First-principles data

r2SCAN meta-GGA predicts that the (H_i + In_Ga) complex in monoclinic gallium oxide (charge +1, at a 6-fold site of Ga, C1 symmetry, atom: the defect's H, with 1 O as neighbours) has an on-site force constant (stiffest axis, with all other atoms held) of 34.1 eV/Å², an on-site force constant (middle axis, with all other atoms held) of 5.27 eV/Å², an on-site force constant (softest axis, with all other atoms held) of 2.23 eV/Å² and a harmonic zero-point energy with H less that with D of 88 meV.
r2SCAN meta-GGA predicts that the point defect H_i in Ge (germanium) (at the measured lattice, charge +1, D3d symmetry, atom: the defect's H, with 2 Ge as neighbours) has an on-site force constant (stiffest axis, with all other atoms held) of 14.0 eV/Å², an on-site force constant (middle axis, with all other atoms held) of 0.41 eV/Å², an on-site force constant (softest axis, with all other atoms held) of 0.38 eV/Å² and a harmonic zero-point energy with H less that with D of 47 meV.
r2SCAN meta-GGA gives the (Cl_i + As_Si) complex in Si (silicon) (charge 0, Cs symmetry, atom: the defect's Cl, with 1 Si as neighbours) an on-site force constant (stiffest axis, with all other atoms held) of 22.6 eV/Å², an on-site force constant (middle axis, with all other atoms held) of 1.70 eV/Å² and an on-site force constant (softest axis, with all other atoms held) of 0.47 eV/Å².
r2SCAN meta-GGA gives the (Si_Zr + Nb_Zr) complex in m-zirconia (charge -1, C1 symmetry, atom: the defect's Si, with 4 O as neighbours) an on-site force constant (stiffest axis, with all other atoms held) of 40.8 eV/Å², an on-site force constant (middle axis, with all other atoms held) of 37.5 eV/Å² and an on-site force constant (softest axis, with all other atoms held) of 27.1 eV/Å².